Simulation summary

Formula & System & Method & Remark & Initial-state contribution to the Ga 1s binding energy shift from the average over Ga atoms in the defect-free film [eV] & Ga 1s BE shift (initial state only, same atom, defective minus pristine) [eV] \\
\hline
a-InGaZnO4 (cooling rate 270 K/ps) & Ga atom (bonded to 4 O; 3.78 Å from the defect) at an O vacancy holding one H (charge +1; as H on metal; the missing O was bonded to 2 In and 1 Ga; nearest metals Ga at 1.9 Å, In at 2.1 Å, In at 2.5 Å, Ga at 3.5 Å and In at 3.5 Å) & r²SCAN & not checked against measurements; a learned potential made the glass; without the cell's charged background, about 0.2 eV higher per unit of positive charge; with the core hole its sign may differ & 0.39 & 0.19 \\
glassy Ga2O3 & Ga atom (bonded to 4 O; 3.54 Å from the defect) at an O vacancy holding two H (charge +2; as one H on metal and a hydroxyl; the missing O was bonded to 3 Ga; nearest metals Ga at 1.8 Å, Ga at 1.9 Å, Ga at 2.4 Å, Ga at 3.1 Å and Ga at 3.5 Å) & r²SCAN & not checked against measurements; a learned potential made the glass; without the cell's charged background, about 0.2 eV higher per unit of positive charge; with the core hole its sign may differ & 0.35 & -0.02 \\
amorphous In-Ga-Zn-O (In:Ga:Zn = 1:2:1) & Ga atom (with a share of the trapped electrons; neighbours O at 1.84, 1.86 and 1.99 Å; nearest metal Ga at 2.47 Å; 1.64 Å from the defect) at an O vacancy (charge 0; the missing O was bonded to 3 Ga; nearest metals Ga at 1.6 Å, Ga at 1.6 Å, Ga at 2.4 Å, Ga at 3.2 Å and Zn at 3.4 Å) & r²SCAN & not checked against measurements; a learned potential made the glass; with the core hole its sign may differ & -0.11 & 0.18 \\
indium gallium oxide (amorphous, 1 In per 5 Ga) & Ga atom (bonded to 4 O; 3.39 Å from the defect) at an O vacancy (charge +2; the missing O was bonded to 3 Ga; nearest metals Ga at 2.1 Å, Ga at 2.6 Å, Ga at 2.7 Å, Ga at 3.1 Å and Ga at 3.4 Å) & r²SCAN & not checked against measurements; a learned potential made the glass; includes a lasting rearrangement of the glass; without the cell's charged background, about 0.2 eV higher per unit of positive charge; with the core hole its sign may differ & 0.01 & 0.08 \\